the gas-phase dissociation AlMe2(NH2)⁺ → AlMe(NH2) + CH3⁺ by ωB97M-V//ωB97X-D3(BJ) (remark: not checked against measurements) → dissociation energy D_0 4.47 eV
unimolecular decomposition of the isolated SiF₃(SH) cation to SiF₃ + SH⁺ by ωB97M-V//ωB97X-D3(BJ) (remark: not checked against measurements) → dissociation energy D_0 3.95 eV